orthorhombic PtAu$_2$Ga$_6$ (space group No. 71)
functional: DFT (r2SCAN)
nearest neighbours (Pt–Ga): 2.56 Å
nearest neighbours (Au–Ga): 2.63 Å

trigonal K$_3$Cu$_2$Cl$_9$ (space group No. 164)
functional: DFT (r2SCAN)
nearest neighbours (Cu–Cl): 2.28 Å
nearest neighbours (K–Cl): 3.37 Å

AcPuO5H (space group C2/c)
functional: DFT (r2SCAN)
nearest neighbours (O–H): 1.21 Å
nearest neighbours (Pu–O): 1.94 Å
nearest neighbours (Ac–O): 2.44 Å

monoclinic Na$_3$Mn$_2$TaS$_6$ (space group No. 12)
functional: DFT (r2SCAN)
nearest neighbours (Ta–S): 2.47 Å
nearest neighbours (Mn–S): 2.59 Å
nearest neighbours (Na–S): 2.81 Å

BiXeF9 (space group P-1)
functional: r2SCAN+rVV10
nearest neighbours (Xe–F): 1.88 Å
nearest neighbours (Bi–F): 1.98 Å

orthorhombic Fe$_5$Al$_3$ (space group No. 65)
functional: DFT (r2SCAN)
nearest neighbours (Fe–Al): 2.51 Å
nearest neighbours (Fe–Fe): 2.55 Å

Sc6Co2Te (space group Immm)
functional: DFT (r2SCAN)
nearest neighbours (Co–Co): 2.21 Å
nearest neighbours (Sc–Co): 2.50 Å
nearest neighbours (Sc–Te): 2.92 Å

NaIn2PuI6 (space group R3)
functional: r2SCAN+rVV10
nearest neighbours (Pu–I): 3.08 Å
nearest neighbours (Na–I): 3.12 Å
nearest neighbours (In–I): 3.47 Å